Calculated properties

## In2Te5(II) (C2/c), sheet, 2 layers
rVV10 results
energy of cleavage: 0.39 J m⁻²